First-principles data

crystal	space group	system	functional	result
Ag2ZnGeTe2Se2	P1	-	r2SCAN+rVV10	cell volume per atom 27.1 Å3/atom
MnP-type CoP	-	-	r2SCAN+rVV10	site magnetic moment (max.) 0.31 μB; Js 0.15 T; absolute value of the spin polarization at EF 53 %; magnetic energy difference ΔE = E_other − EFM (lowest-energy other order) 5.9 meV per magnetic atom
VBO4	I-4	(100) surface	the study of adsorption in HSE06+D4 (starting from r2SCAN's structures)	adsorption energy E_ads of OH calculated using HSE06 with the D4 dispersion correction 2.38 eV
Li2GeS3	P6_1	-	DFT-r2SCAN	G 17 GPa; E 43 GPa